First-principles data

According to r²SCAN, the BeGe2B2O8(100) surface (space group I4_1/acd) has a surface energy of 1.15 J/m².
According to DD-r2SCANH with spin-orbit coupling, RaAg2SnS4 (space group P3121) has a smallest vertical gap relative to the band gap E_g, both from DD-r2SCANH of 0.16 eV.